Crystal & System & Method & Remark & Result \\
\hline
the reaction C2H2* → 2 CH* on Rh(111) precovered with 3.0 CHC per nm² & 1.01 nm² cell & RPBE//rev-vdW-DF2 & any barrier to entering the layer is left out & transition-state energy referenced to the vapor-phase reactant -0.97 eV \\
the reaction Ru(C6H6)(chd)* → Ru(cyclo[CH2CHCHCHCHCH])(C6H6)* + H* on Ru(0001) precovered with 3.8 NH per nm² & 1.59 nm² cell, chd: 1,3-cyclohexadiene & r2SCAN+rVV10//rev-vdW-DF2 & the same calculation in rev-vdW-DF2 missed its lab check on clean surfaces' barriers; any barrier to entering the layer is left out & transition-state energy referenced to the vapor-phase reactant -0.20 eV \\
reaction Mo(N(CH3)2)4* → Mo(N(CH3)2)3* + N(CH3)2* on Mo(110) precovered with 3.4 C2H5 per nm² & cell cross-section 1.75 nm^2 & RPBE//rev-vdW-DF2 & - & transition-state energy referenced to the vapor-phase reactant 2.11 eV; ETS(covered) − ETS(clean), both relative to the gas phase 2.63 eV \\